| crystal | system | method | remark | result |
|---|---|---|---|---|
| the reaction CH3OH* → CH3O* + H* on Ru(10-15) | - | rev-vdW-DF2 | not checked against measurements | surface reaction energy ΔE, each adsorbate in its own cell -0.82 eV |
| Si(110), with one H on each top Si atom | band of the Si-H stretch of SiH bonded to three Si (4 modes per cell) at the reacting site after the step Si-H* + MoO2Cl2 → Si-MoO2Cl* + HCl, 1.3 nm² cell | r²SCAN+rVV10 | the product may have lower forms | intensity-weighted band centre (harmonic) 2170 cm-1; ν_anh (Morse estimate) 2091 cm-1; harmonic frequency ω of the deuterated analog (D for H) 1560 cm-1 |